Simulation summary

1. Cu₂In₂SiS₆ [Cc, no. 9]: r2SCAN gap slope with pressure 6.7 meV/GPa, calculated gap slope with log volume -0.32 eV, calculated least direct gap slope with log volume -0.32 eV, hydrostatic bulk modulus 48.0 GPa
2. K₃Ge₂I₇ [I4/mmm, no. 139]: r2SCAN+rVV10 formation energy -0.9 eV per atom
3. GdCo₂In [Pmma, no. 51]: r2SCAN density 8.79 g/cm³
4. SrAg₂GeSe₂S₂ [C2, no. 5]: r2SCAN gap slope with pressure -41.4 meV/GPa, calculated gap slope with log volume 1.60 eV, calculated least direct gap slope with log volume 2.24 eV, hydrostatic bulk modulus 38.7 GPa
5. ScV₄Al₈ [I4/mmm, no. 139]: r2SCAN mean Bader basin volume (Sc) 12.6 Å³, mean Bader basin volume (V) 14.6 Å³, mean Bader basin volume (Al) 17.9 Å³
6. La₂Pd₄AgSb₃ [P4̄m2, no. 115]: r2SCAN field gradient Vzz (La) 1.08 ×10²¹ V/m², field gradient's asymmetry (La) 0.58, quadrupole coupling size (La) 5.40 MHz, highest NQR line (La) 1.11 MHz, field gradient Vzz (Ag) 7.26 ×10²¹ V/m², field gradient's asymmetry (Ag) 0.00
7. Rb₂BaOsO₄ [I4̄, no. 82]: r2SCAN calculated band gap 0.4 eV
8. SrAgSbTe₃ [P2₁/m, no. 11]: r2SCAN+rVV10 mean electron effective mass 0.26 electron masses